the rock salt ZnO(001) surface in Fm-3m, No. 225 (10.7 Å thick film) was studied in HSE06@PBE, where its ionisation energy equals 6.5 eV. Measurements on ZnO (P63mc) find an ionisation energy of 7.92 eV.